Calculations on ordered La2Ru2Al0.5Ga0.5 (C2, No. 5) with r²SCAN yield an E_f of -0.44 eV per atom.

With GGA-PBEsol, we obtain for Mg2LaPd (Cmcm) an E_f of -0.51 eV per atom.

Calculations on Nb4BC7 (P-6m2, No. 187) with HSE yield an E_f of 0.51 eV per atom.

With r²SCAN, we obtain for Sn5GeSi6N16 (P1) (remark: doubtful: two programs disagree under PBEsol) an E_f of -0.50 eV per atom.